Computed values

[PBEsol on HSE06 geometries] zinc oxide (ZnO), substitutional sodium impurity at the zinc site adjacent to a substitutional nitrogen impurity at the oxygen site, charge -1, spin 1/2, about C3v symmetry, nucleus: Zn with 4 O at 1.97 to 2.00 Å, 2.89 Å from the atom with the most spin: eQV_zz/h (⁶⁷Zn) = 5.56 MHz, site spin magnetisation (Voronoi-cell integration) = 0.005 electrons